Simulation summary

| crystal | space group | case | experiment | method | remark | result |
|---|---|---|---|---|---|---|
| quaternary Heusler CrFeCoGe | F$\bar{4}$3m | - | - | PBEsol | - | electronic density of states near the Fermi level (within about 0.2 eV) 0.731 states/eV per atom; average v$_{F}$ 1.406 10⁵ m/s; spin polarisation of the electronic states near the Fermi level 98.45 %; polycrystalline shear modulus in the Voigt-Reuss-Hill approximation 65.87 GPa; polycrystalline Young's modulus (Hill) 181.1 GPa; elastic constant C$_{11}$ 267.7 GPa |
| Sr$_{2}$Ca$_{2}$SiGe$_{3}$N$_{4}$ | Pm | - | - | PBEsol | - | crystallographic density D$_{x}$ 4.672 g cm⁻³; nearest-neighbor distance averaged over all atoms 2.026 Å; lattice parameter a 7.246 Å; b-axis lattice constant 3.689 Å; lattice constant c 7.412 Å; conventional unit cell angle β 90.05 degrees |
| Ag$_{3}$Cu$_{2}$Al$_{3}$ | P3m1 | neutral Cu vacancy ($\mathrm{V_{Cu}}$) (next to 3 Al and 9 Cu), 32 atoms/cell | - | LDA | - | electronic density of states near the Fermi level (within about 0.4 eV) 0.301 states/eV per atom |
| LaScNi$_{2}$Ga$_{2}$ | P$\bar{3}$m1 | (10$\bar{1}$0) surface plane, 7.4 Å thick | - | HSE06 | doubtful: the cells may differ in a second way, such as a distortion that only some of them made, so their differences needn't come from the stated change | electronic density of states near the Fermi level (within about 0.2 eV) 0.481 states/eV per atom |
| cubic hafnium(IV) nitride | I$\bar{4}$3d | Mn replacing Hf ($\mathrm{Mn_{Hf}}$), 16.7% Mn doping | undoped Hf3N4 (cubic (c-Hf3N4), I-43d): band gap 1.8 eV | SCAN+rVV10 | - | computed largest gap near E$_{F}$ 0.721 eV; computed energy separation between the highest filled and lowest empty states 0.721 eV |
| W7Mo5 | Cmmm | - | - | WC | - | electronic density of states near the Fermi level (within about 0.4 eV) 0.559 states/eV per atom |
| TiPt$_{3}$Se$_{8}$ | P$\bar{3}$m1 | - | - | r2SCAN+D3(BJ) | - | electronic density of states near the Fermi level (within about 0.4 eV) 0.226 states/eV per atom |
| Cu$_{5}$Sn | Cmmm | (100) surface plane, 5.7 Å thick | - | HSE06 | doubtful: it includes the strain energy of another functional's geometry | surface energy γ 1.17 J/m2 |
| ordered Sn$_{0.5}$Si$_{0.125}$Ge$_{0.375}$ | P3m1 | - | - | AM05 | doubtful: it includes the strain energy of another functional's geometry | mixing enthalpy with respect to P63/mmc SnGe and P63/mmc SnSi 3.979 meV/atom |
| MgCd$_{2}$Zn$_{3}$S$_{6}$ | Cm | neutral interstitial F ($\mathrm{F_{i}}$), 36-atom cell, μ$_{i}$ = μ$_{i}$(pure element) | - | SOGGA | doubtful: it includes the strain energy of another functional's geometry | formation energy -2.07 eV |
| Ti$_{3}$Nb$_{3}$C$_{2}$N$_{4}$ | Pm | neutral C vacancy ($\mathrm{V_{C}}$) (next to 4 Nb and 2 Ti), 24-atom cell, μ$_{i}$ = μ$_{i}$(pure element) | - | PBEsol | - | formation energy 0.37 eV |
| Hf$_{4}$Zr$_{2}$CN$_{5}$ | C2/m | - | - | HSE06 | - | electronic density of states near the Fermi level (within about 0.4 eV) 0.224 states/eV per atom |
| Si3C | P-6m2 | - | - | N12 | doubtful | electronic density of states near the Fermi level (within about 0.2 eV) 0.117 states/eV per atom |
| Ca2YGa6 | - | (10-10) film, about 13 Å thick ({11-20} on the underlying hexagonal axes), with Sr for the outermost Ca | - | PBEsol | - | nearest-neighbor distance averaged over all atoms 2.724 Å; vertical distance between the top and bottom atoms 11.63 Å; substituent–host nearest-neighbor distance in the film 3.172 Å |
| Sc$_{2}$Au$_{4}$ZnGa | R$\bar{3}$m | (11$\bar{2}$0) surface plane, 4.6 Å thick | - | r2SCAN | - | electronic density of states near the Fermi level (within about 0.2 eV) 0.576 states/eV per atom |
| InGa$_{3}$N$_{2}$Sb$_{2}$ | R3m | (11$\bar{2}$0) surface plane, 7.6 Å thick | - | PBEsol | - | surface energy γ 0.14 J/m2 |